DFT results

Q: What does r²SCAN ΔSCF give for Al on Hf's site next to S on O's site in monoclinic HfO2 (space group P21/c) (charge -1, on the O site with 4 Hf at 2.14 to 2.25 Å, atom: Al with 4 O at 1.80 to 1.99 Å and 1 S at 2.24 Å, part of the defect) (remark: such values missed their lab check, which had only other elements)?
A: The Al 2p core-level binding energy shift relative to substitutional Al on the Hf site in charge state -1 is -0.76 eV, the initial-state term of ΔEB(Al 2p) (reference: Al on the Hf site, defect charge -1) is -0.64 eV and the Al 2p XPS shift due to final-state effects (referenced to aluminum substituting for hafnium in the -1 charge state) is -0.12 eV.

Q: What does r²SCAN ΔSCF on HSE06 geometries give for an Al atom (bonded to 4 O at 1.76 to 1.82 Å; 2.7 Å from the defect's centre; 3.1 Å into the amorphous Al2O3 from the interface) at an O vacancy (charge +2; 4.2 Å into the amorphous Al2O3 from the interface) in a stack of amorphous ZrO2 on amorphous Al2O3 (remark: atoms' shifts narrowly missed their lab check; one small model of the interface; includes a wider rearrangement of the stack; the frozen core made Al's shifts 12% off in test molecules)?
A: The ΔEB(Al 2p) referenced to the average line position inside the a-Al2O3 layer without the defect is 0.23 eV.